Simulation summary

According to r²SCAN on r²SCAN+rVV10 geometries, a free-standing (112) slab of tetragonal (P42/nmc) ZrO<sub>2</sub> with 8 cation layers (indexed on a 3.6 × 3.6 × 5.2 Å cell, with 3 × (O replaced by NH) on each face per 37 Å² cell) (remark: not checked against measurements; the bare film is only metastable) has an energy change from the bare film (per O replaced by NH, taking up NH3 and giving off H2O, negative if favorable) of 0.932 eV.
According to r²SCAN on r²SCAN+rVV10 geometries, a freestanding HfO<sub>2</sub> membrane with (101) faces and 8 cation layers, derived from the polar oIII polymorph (Pca2_1) (polar axis c, with 3 HF taken up on each face per 36 Å² cell) (remark: not checked against measurements; includes the effect of the field from its faces' net charge; the bare film is only metastable; it may have no barrier to the lower form; only metastable) has an energy change from the bare film (per HF taken up, negative if favorable) of -2.110 eV.
According to one-shot HSE06 on r²SCAN+rVV10 orbitals and geometries, a freestanding Hf<sub>0.5</sub>Zr<sub>0.5</sub>O<sub>2</sub> membrane with (011) faces and 12 cation layers, derived from the polar oIII polymorph (Pca2_1) (polar axis c, Hf and Zr in alternate planes, 1×2 cell, with 1 × (O²⁻ added on the positive face and O²⁻ taken off on the negative face) per 75 Å² cell) (remark: not checked against measurements; the bare film is only metastable) has an energy change from the bare film (per pair of charges put on the faces, negative if favorable) of -3.017 eV and a change in ionisation energy from the bare film (from the bulk band edge, mean of both faces) of -0.13 eV.